According to DFT-PBE, a sheet of GeSe has a hole mass (harmonic mean over directions) of 0.197 m_e.